Relaxed structures from a DFT study of the solute Ga on the (100) surface of Cu (Fm-3m); unreconstructed, with the step along [011], on the vicinal (9 -1 1) surface with terraces 11.4 Å wide, one Ga per 7.6 Å of step

They can include metastable forms, forms that only their symmetry keeps from distorting, and reference structures, such as a clean host or a free molecule. Many lattices were held, and may come from another functional.

A slab (80 Cu and 1 Ga atoms), relaxed in PBEsol with the first 39 atoms held:
81
Lattice="7.5721 0 0 3.786 11.4974 0 0 0 24.2" pbc="T T F"
Cu 1.262 2.078 5.507
Cu 3.786 2.078 5.507
Cu 6.31 2.078 5.507
Cu 3.786 4.571 5.898
Cu 6.31 4.571 5.898
Cu 8.834 4.571 5.898
Cu 3.786 7.065 6.29
Cu 6.31 7.065 6.29
Cu 8.834 7.065 6.29
Cu 3.786 9.558 6.682
Cu 6.31 9.558 6.682
Cu 8.834 9.558 6.682
Cu 2.524 0.554 7.074
Cu 5.048 0.554 7.074
Cu 7.572 0.554 7.074
Cu 2.524 3.048 7.466
Cu 5.048 3.048 7.466
Cu 7.572 3.048 7.466
Cu 2.524 5.541 7.857
Cu 5.048 5.541 7.857
Cu 7.572 5.541 7.857
Cu 5.048 8.034 8.249
Cu 7.572 8.034 8.249
Cu 10.096 8.034 8.249
Cu 5.048 10.528 8.641
Cu 7.572 10.528 8.641
Cu 10.096 10.528 8.641
Cu 1.262 1.524 9.033
Cu 3.786 1.524 9.033
Cu 6.31 1.524 9.033
Cu 3.786 4.017 9.425
Cu 6.31 4.017 9.425
Cu 8.834 4.017 9.425
Cu 3.786 6.511 9.816
Cu 6.31 6.511 9.816
Cu 8.834 6.511 9.816
Cu 3.786 9.004 10.208
Cu 6.31 9.004 10.208
Cu 8.834 9.004 10.208
Cu 0.001 0 10.608
Cu 5.047 0 10.608
Cu 6.31 11.492 10.607
Cu 2.524 2.477 11.002
Cu 5.052 2.481 11.001
Cu 7.568 2.481 11.001
Cu 2.524 4.975 11.392
Cu 5.05 4.977 11.381
Cu 7.57 4.977 11.381
Cu 2.524 7.483 11.775
Cu 5.052 7.481 11.772
Cu 7.569 7.481 11.772
Cu 5.047 9.98 12.183
Cu 7.573 9.98 12.183
Cu 10.096 9.987 12.183
Cu 1.263 0.949 12.595
Cu 3.785 0.949 12.595
Cu 6.31 0.954 12.594
Cu 1.256 3.448 12.951
Cu 3.792 3.448 12.951
Cu 6.31 3.456 12.968
Cu 6.31 5.938 13.338
Cu 3.792 5.953 13.325
Cu 8.828 5.953 13.325
Cu 3.785 8.446 13.719
Cu 6.31 8.441 13.718
Cu 8.835 8.446 13.719
Cu 3.787 10.976 14.198
Cu 6.31 10.974 14.197
Cu 8.833 10.976 14.198
Cu 2.524 1.954 14.51
Cu 5.053 1.953 14.505
Cu 7.567 1.953 14.505
Cu 5.05 4.434 14.881
Cu 7.57 4.434 14.881
Ga 2.524 4.414 15.008
Cu 2.524 6.904 15.248
Cu 5.053 6.909 15.245
Cu 7.567 6.909 15.245
Cu 5.048 9.363 15.588
Cu 7.572 9.363 15.588
Cu 10.096 9.363 15.588

A slab (80 Cu and 1 Ga atoms), relaxed in PBEsol with the first 39 atoms held:
81
Lattice="7.5721 0 0 3.786 11.4974 0 0 0 24.2" pbc="T T F"
Cu 1.262 2.078 5.507
Cu 3.786 2.078 5.507
Cu 6.31 2.078 5.507
Cu 3.786 4.571 5.898
Cu 6.31 4.571 5.898
Cu 8.834 4.571 5.898
Cu 3.786 7.065 6.29
Cu 6.31 7.065 6.29
Cu 8.834 7.065 6.29
Cu 3.786 9.558 6.682
Cu 6.31 9.558 6.682
Cu 8.834 9.558 6.682
Cu 2.524 0.554 7.074
Cu 5.048 0.554 7.074
Cu 7.572 0.554 7.074
Cu 2.524 3.048 7.466
Cu 5.048 3.048 7.466
Cu 7.572 3.048 7.466
Cu 2.524 5.541 7.857
Cu 5.048 5.541 7.857
Cu 7.572 5.541 7.857
Cu 5.048 8.034 8.249
Cu 7.572 8.034 8.249
Cu 10.096 8.034 8.249
Cu 5.048 10.528 8.641
Cu 7.572 10.528 8.641
Cu 10.096 10.528 8.641
Cu 1.262 1.524 9.033
Cu 3.786 1.524 9.033
Cu 6.31 1.524 9.033
Cu 3.786 4.017 9.425
Cu 6.31 4.017 9.425
Cu 8.834 4.017 9.425
Cu 3.786 6.511 9.816
Cu 6.31 6.511 9.816
Cu 8.834 6.511 9.816
Cu 3.786 9.004 10.208
Cu 6.31 9.004 10.208
Cu 8.834 9.004 10.208
Cu 3.785 11.495 10.608
Cu 6.311 11.495 10.608
Cu 8.834 11.496 10.61
Cu 2.523 2.482 11.001
Cu 5.048 2.482 11.004
Cu 7.573 2.482 11.001
Cu 2.523 4.977 11.379
Cu 5.048 4.982 11.378
Cu 7.573 4.977 11.379
Cu 2.524 7.479 11.773
Cu 5.048 7.485 11.771
Cu 7.572 7.479 11.773
Cu 5.048 9.983 12.19
Cu 7.577 9.979 12.194
Cu 10.091 9.979 12.194
Cu 1.262 0.943 12.59
Cu 3.786 0.949 12.595
Cu 6.31 0.949 12.595
Cu 1.262 3.444 12.958
Cu 3.785 3.46 12.952
Cu 6.311 3.46 12.952
Cu 3.786 5.949 13.332
Cu 6.31 5.949 13.332
Cu 8.834 5.931 13.335
Cu 3.788 8.436 13.722
Cu 6.309 8.436 13.722
Cu 8.834 8.42 13.72
Cu 3.798 10.97 14.212
Cu 6.298 10.97 14.212
Ga 8.834 11.067 14.398
Cu 2.521 1.951 14.5
Cu 5.048 2.021 14.511
Cu 7.575 1.951 14.5
Cu 2.526 4.42 14.86
Cu 7.57 4.42 14.86
Cu 5.048 4.46 14.863
Cu 2.526 6.887 15.243
Cu 5.048 6.914 15.248
Cu 7.57 6.887 15.243
Cu 7.564 9.335 15.609
Cu 10.104 9.335 15.609
Cu 5.048 9.353 15.604

A slab (80 Cu and 1 Ga atoms), relaxed in PBEsol with the first 39 atoms held:
81
Lattice="7.5721 0 0 3.786 11.4974 0 0 0 24.2" pbc="T T F"
Cu 1.262 2.078 5.507
Cu 3.786 2.078 5.507
Cu 6.31 2.078 5.507
Cu 3.786 4.571 5.898
Cu 6.31 4.571 5.898
Cu 8.834 4.571 5.898
Cu 3.786 7.065 6.29
Cu 6.31 7.065 6.29
Cu 8.834 7.065 6.29
Cu 3.786 9.558 6.682
Cu 6.31 9.558 6.682
Cu 8.834 9.558 6.682
Cu 2.524 0.554 7.074
Cu 5.048 0.554 7.074
Cu 7.572 0.554 7.074
Cu 2.524 3.048 7.466
Cu 5.048 3.048 7.466
Cu 7.572 3.048 7.466
Cu 2.524 5.541 7.857
Cu 5.048 5.541 7.857
Cu 7.572 5.541 7.857
Cu 5.048 8.034 8.249
Cu 7.572 8.034 8.249
Cu 10.096 8.034 8.249
Cu 5.048 10.528 8.641
Cu 7.572 10.528 8.641
Cu 10.096 10.528 8.641
Cu 1.262 1.524 9.033
Cu 3.786 1.524 9.033
Cu 6.31 1.524 9.033
Cu 3.786 4.017 9.425
Cu 6.31 4.017 9.425
Cu 8.834 4.017 9.425
Cu 3.786 6.511 9.816
Cu 6.31 6.511 9.816
Cu 8.834 6.511 9.816
Cu 3.786 9.004 10.208
Cu 6.31 9.004 10.208
Cu 8.834 9.004 10.208
Cu 3.786 11.495 10.608
Cu 6.31 11.496 10.608
Cu 8.834 11.495 10.608
Cu 2.524 2.483 10.998
Cu 5.048 2.482 11
Cu 7.572 2.482 11
Cu 2.524 4.973 11.382
Cu 5.047 4.976 11.383
Cu 7.573 4.976 11.383
Cu 2.524 7.475 11.772
Cu 5.054 7.478 11.767
Cu 7.566 7.478 11.767
Cu 5.048 9.981 12.187
Cu 7.572 9.981 12.187
Cu 10.096 9.979 12.196
Cu 1.264 0.947 12.591
Cu 3.784 0.947 12.591
Cu 6.31 0.948 12.592
Cu 1.263 3.447 12.96
Cu 3.785 3.447 12.96
Cu 6.31 3.448 12.957
Cu 3.785 5.945 13.335
Cu 6.31 5.949 13.328
Cu 8.835 5.945 13.335
Cu 3.791 8.436 13.706
Cu 8.829 8.436 13.706
Cu 6.31 8.451 13.726
Cu 3.793 10.987 14.205
Cu 6.31 10.965 14.203
Cu 8.827 10.987 14.205
Cu 2.524 1.945 14.498
Cu 5.048 1.959 14.498
Cu 7.572 1.959 14.498
Cu 2.524 4.431 14.859
Cu 5.049 4.437 14.854
Cu 7.571 4.437 14.854
Cu 2.524 6.919 15.243
Cu 5.053 6.905 15.237
Cu 7.567 6.905 15.237
Cu 5.04 9.36 15.604
Cu 7.58 9.36 15.604
Ga 10.096 9.427 15.7

A slab (81 Cu and 1 Ga atoms), relaxed in PBEsol with the first 39 atoms held:
82
Lattice="7.5721 0 0 3.786 11.4974 0 0 0 24.2" pbc="T T F"
Cu 1.262 2.078 5.507
Cu 3.786 2.078 5.507
Cu 6.31 2.078 5.507
Cu 3.786 4.571 5.898
Cu 6.31 4.571 5.898
Cu 8.834 4.571 5.898
Cu 3.786 7.065 6.29
Cu 6.31 7.065 6.29
Cu 8.834 7.065 6.29
Cu 3.786 9.558 6.682
Cu 6.31 9.558 6.682
Cu 8.834 9.558 6.682
Cu 2.524 0.554 7.074
Cu 5.048 0.554 7.074
Cu 7.572 0.554 7.074
Cu 2.524 3.048 7.466
Cu 5.048 3.048 7.466
Cu 7.572 3.048 7.466
Cu 2.524 5.541 7.857
Cu 5.048 5.541 7.857
Cu 7.572 5.541 7.857
Cu 5.048 8.034 8.249
Cu 7.572 8.034 8.249
Cu 10.096 8.034 8.249
Cu 5.048 10.528 8.641
Cu 7.572 10.528 8.641
Cu 10.096 10.528 8.641
Cu 1.262 1.524 9.033
Cu 3.786 1.524 9.033
Cu 6.31 1.524 9.033
Cu 3.786 4.017 9.425
Cu 6.31 4.017 9.425
Cu 8.834 4.017 9.425
Cu 3.786 6.511 9.816
Cu 6.31 6.511 9.816
Cu 8.834 6.511 9.816
Cu 3.786 9.004 10.208
Cu 6.31 9.004 10.208
Cu 8.834 9.004 10.208
Cu 0.001 0.001 10.604
Cu 2.524 0.011 10.611
Cu 5.047 0.001 10.604
Cu 2.524 2.491 11.006
Cu 5.047 2.487 11.006
Cu 7.573 2.487 11.006
Cu 2.524 4.978 11.385
Cu 5.047 4.976 11.387
Cu 7.573 4.976 11.387
Cu 2.524 7.474 11.774
Cu 5.048 7.479 11.778
Cu 7.572 7.479 11.778
Cu 5.057 9.975 12.161
Cu 7.563 9.975 12.161
Cu 10.096 9.978 12.186
Cu 1.261 0.967 12.593
Cu 3.787 0.967 12.593
Cu 6.31 0.955 12.582
Cu 6.31 3.443 12.976
Cu 1.257 3.45 12.977
Cu 3.791 3.45 12.977
Cu 3.786 5.944 13.343
Cu 6.31 5.947 13.337
Cu 8.834 5.944 13.343
Cu 3.783 8.442 13.725
Cu 8.838 8.442 13.725
Cu 6.31 8.457 13.73
Cu 3.846 10.944 14.138
Cu 8.774 10.944 14.138
Cu 6.31 10.974 14.19
Cu 2.524 1.95 14.511
Cu 5.039 1.958 14.566
Cu 7.581 1.958 14.566
Cu 2.524 4.433 14.871
Cu 5.05 4.442 14.876
Cu 7.57 4.442 14.876
Cu 2.524 6.925 15.249
Cu 5.048 6.917 15.241
Cu 7.572 6.917 15.241
Cu 5.044 9.37 15.613
Cu 7.576 9.37 15.613
Cu 10.096 9.413 15.622
Ga 6.31 0.371 15.994

A slab (81 Cu and 1 Ga atoms), relaxed in PBEsol with the first 39 atoms held:
82
Lattice="7.5721 0 0 3.786 11.4974 0 0 0 24.2" pbc="T T F"
Cu 1.262 2.078 5.507
Cu 3.786 2.078 5.507
Cu 6.31 2.078 5.507
Cu 3.786 4.571 5.898
Cu 6.31 4.571 5.898
Cu 8.834 4.571 5.898
Cu 3.786 7.065 6.29
Cu 6.31 7.065 6.29
Cu 8.834 7.065 6.29
Cu 3.786 9.558 6.682
Cu 6.31 9.558 6.682
Cu 8.834 9.558 6.682
Cu 2.524 0.554 7.074
Cu 5.048 0.554 7.074
Cu 7.572 0.554 7.074
Cu 2.524 3.048 7.466
Cu 5.048 3.048 7.466
Cu 7.572 3.048 7.466
Cu 2.524 5.541 7.857
Cu 5.048 5.541 7.857
Cu 7.572 5.541 7.857
Cu 5.048 8.034 8.249
Cu 7.572 8.034 8.249
Cu 10.096 8.034 8.249
Cu 5.048 10.528 8.641
Cu 7.572 10.528 8.641
Cu 10.096 10.528 8.641
Cu 1.262 1.524 9.033
Cu 3.786 1.524 9.033
Cu 6.31 1.524 9.033
Cu 3.786 4.017 9.425
Cu 6.31 4.017 9.425
Cu 8.834 4.017 9.425
Cu 3.786 6.511 9.816
Cu 6.31 6.511 9.816
Cu 8.834 6.511 9.816
Cu 3.786 9.004 10.208
Cu 6.31 9.004 10.208
Cu 8.834 9.004 10.208
Cu 0.002 0.003 10.615
Cu 2.522 0.003 10.615
Cu 5.048 0.001 10.6
Cu 2.529 2.482 10.999
Cu 5.048 2.485 11.016
Cu 7.567 2.482 10.999
Cu 2.527 4.981 11.379
Cu 5.048 4.971 11.39
Cu 7.569 4.981 11.379
Cu 2.522 7.474 11.781
Cu 5.048 7.482 11.771
Cu 7.574 7.474 11.781
Cu 5.048 9.981 12.185
Cu 7.572 9.983 12.181
Cu 10.096 9.983 12.181
Cu 3.792 0.95 12.591
Cu 6.304 0.95 12.591
Cu 1.262 0.962 12.605
Cu 1.262 3.454 12.945
Cu 3.778 3.452 12.976
Cu 6.318 3.452 12.976
Cu 3.79 5.944 13.336
Cu 6.306 5.944 13.336
Cu 8.834 5.926 13.346
Cu 3.785 8.442 13.72
Cu 6.311 8.442 13.72
Cu 8.834 8.442 13.718
Cu 3.787 10.965 14.195
Cu 6.309 10.965 14.195
Cu 8.834 10.975 14.198
Cu 2.556 1.923 14.528
Cu 7.54 1.923 14.528
Cu 5.048 1.958 14.513
Cu 5.048 4.429 14.884
Cu 2.557 4.456 14.914
Cu 7.539 4.456 14.914
Cu 2.522 6.912 15.246
Cu 5.048 6.904 15.242
Cu 7.574 6.912 15.246
Cu 5.048 9.357 15.593
Cu 7.574 9.362 15.589
Cu 10.094 9.362 15.589
Ga 1.262 2.949 16.331
